formula & symmetry & system & method & result \\
\hline
Al5 As2 Sb3 & Cm & - & PBEsol & ΔEf -0.23 eV/atom \\
Al2 Ga1 N3 & P6_3mc & -0.5% (0001) biaxial strain & SCAN+rVV10 & strain-induced change in total energy 1.475 meV atom⁻¹; half-trace of the in-plane stress tensor (compression negative) -2.780 GPa \\
S2 Se2 Sn1 Ta1 & P3m1 & - & LDA & DOS within ~0.2 eV of EF 0.522 states/eV per atom \\
CeCuOTe & P4/nmm & - & mBEEF & largest local magnetic moment (spin contribution) 0.924 μB \\